compound & space group & system & theory & remark & result & measured \\
\hline
iron(II) selenide & P4/nmm & (001) biaxial strain, ε_∥ = -1.5% & LDA & doubtful & density of states within about 0.4 eV of the Fermi level 0.825 states/eV per atom & - \\
ordered Cs0.75K0.125Rb0.125Br0.5I0.5 & C2/m & - & HSE06@PBE & - & theoretical band gap 4.83 eV & - \\
CdAu2Ca & - & (110)-oriented film, thickness ~7 Å, In replacing the outermost Ca atoms & WC & - & work function 4.41 eV & - \\
cubic K3Sb & Fm-3m & (110) surface, 5.9 Å film & HSE06@PBE & - & theoretical band gap 0.58 eV & K3Sb (cubic, Fm-3m): band gap = 1.4 eV (p-type) \\
aluminum nitride & - & neutral Al monovacancy (V(Al)), Al-rich chemical potentials, 36 atoms per supercell, biaxial ε_∥ = +1% in (0001) & AM05 & doubtful: it includes the strain energy of another functional's geometry & formation energy 9.51 eV & - \\
BiSbSeTe2 & - & sheet & vdW-DF2 & - & electron affinity 4.50 eV & - \\
Hf2Ti3C2N3 & R3m & W dopant on a Hf site (W(Hf)) (site 1 of 2), substitution level 1/8 & PBEsol & - & density of states within about 0.4 eV of the Fermi level 0.325 states/eV per atom & - \\
ordered Ga0.2Al0.8Sb (100) & Imm2 & 4.4 Å thick & PBEsol & - & surface energy 0.53 J/m2 & - \\
ordered InTe0.25Se0.5S0.25 & Pm & - & PBE+D3(BJ) & - & formation energy -0.44 eV/atom & - \\
Sn2Li7 & Cmmm & neutral Sn on the Li site (Sn(Li)) (site 1 of 6), calculated in a cell of 36 atoms & LAK & - & density of states within about 0.4 eV of the Fermi level 0.218 states/eV per atom & - \\
rocksalt indium(III) phosphide & Fm-3m & C dopant on a P site (C(P)), substitution level 1/16 & RPBE & doubtful: it includes the strain energy of another functional's geometry & substitution energy 3.11 eV & - \\
Pt3S2Se4 & P3m1 & Br dopant on a Se site (Br(Se)) (site 4 of 4), Br doping level: 6.25% & PBE & - & density of states within about 0.4 eV of the Fermi level 0.264 states/eV per atom & - \\
TiCo & - & (110)-oriented film, thickness ~8 Å, Ga replacing the outermost Ti atoms & PW91 & - & density of states within about 0.2 eV of the Fermi level 0.813 states/eV per atom; spin polarisation near the Fermi level -5.94 %; largest spin moment on one atom 0.473 μB & - \\
modderite (cobalt arsenide) & - & (010) face, 6.9 Å thick & r²SCAN & - & density of states within about 0.4 eV of the Fermi level 0.780 states/eV per atom & - \\
ordered Al1.5Ga0.5O3 & R-3 & - & MACE-MPA-0 (machine-learned potential) & - & highest zone-centre vibration of the computed cell 708.0 cm⁻¹; energy of mixing from Al2O3 and Ga2O3 in the R-3 structure 7.589 meV/atom & - \\
PbMg (11-20) & R-3m & 8.9 Å thick & PBE & - & work function 3.68 eV & - \\
CuAu-I In0.5Al0.5As & - & neutral As monovacancy (V(As)), +2% biaxial (001) strain, 32-atom supercell, elemental reference states & PBE & - & formation energy 3.08 eV & - \\
palladium & - & - & LDA & - & mean Fermi velocity 3.036 10⁵ m/s & - \\
W2P3N & Cm & - & r²SCAN & - & shear modulus (Hill average) 98.89 GPa; Young's modulus (Hill average) 253.9 GPa; highest zone-centre vibration of the computed cell 687.9 cm⁻¹; energy of mixing from WN2 and WP2 in the P-6m2 structure 161.8 meV/atom; Poisson's ratio (Hill average) 0.284; longitudinal speed of sound in a polycrystal 6.026 km/s & - \\
Zr2HfN3 & P-3m1 & neutral N monovacancy (V(N)) (next to 3 Hf and 3 Zr), vs. pure elements, 24 atoms/cell & PET-OMat-S (machine-learned potential) & - & formation energy 3.46 eV & - \\
GeC & P63/mmc & sheet, 5 layers & rev-vdW-DF2 & - & cleavage energy 0.34 J/m2 & - \\
molybdenum sulfide selenide & P-3m1 & Bi dopant on a Mo site (Bi(Mo)) (next to 6 S), Bi doping level: 8.33% & PBE+D3(BJ) & - & theoretical gap between filled and empty levels 0.000 eV & - \\
WSeTe & - & neutral Te monovacancy (V(Te)) in a sheet, vs. pure elements, 36 atoms/cell & PBE & doubtful & formation energy 1.91 eV & - \\
2H-SnS2 & P-3m1 & sheet, 2 layers & PBE+D3(BJ) & - & electron affinity 5.20 eV & SnS2 (P-3m1): electron affinity = 4.24 eV \\